First-principles data

Task: estimate the r2SCAN meta-GGA result for tetragonal CaAu2Zn2 (space group I4/mmm).
Answer: mean atoms-in-molecules (AIM) basin volume for Ca 14.0 Å³, mean atoms-in-molecules (AIM) basin volume for Au 27.6 Å³ and mean atoms-in-molecules (AIM) basin volume for Zn 15.1 Å³

Q: What does r2SCAN meta-GGA give for tetragonal Pd6AlSe2 (space group I4mm)?
A: The R(450 nm) is 60 %, the R(550 nm) is 64 %, the R(633 nm) is 66 % and the R(650 nm) is 66 %.